compound; symmetry; functional; remark; result
(100)-oriented SnHgTl2Te4 surface; I-42m; r2SCAN+rVV10; -; surface formation energy 0.32 J m-2
GaAuSiF6; P-1; r²SCAN; -; formation energy -2.59 eV per atom
BaAu2SiS4; I222; r²SCAN; -; net magnetization 0.00 μB per atom
C28H26O4N8S14; P-1; G0W0 with the Bethe-Salpeter equation (from r2SCAN); estimated for the indirect exciton, with the direct one at 2.70 eV; calculated optical bandgap at the G0W0/BSE level 2.39 eV
AuIn2Bi; P-3m1; r2SCAN+rVV10; -; "density 10.14 g/cm^3; E_coh per atom 3.10 eV per atom; density of states at the Fermi level 0.354 per eV per atom"
ordered SnTe0.5S0.5; R-3m; r2SCAN+rVV10; -; formation energy -0.33 eV per atom
(111)-oriented Ga2ZnS4 surface; Fd-3m; GGA-PBEsol; -; surface formation energy 0.31 J m-2
VScGe; I4/mmm; r²SCAN; -; K0 98 GPa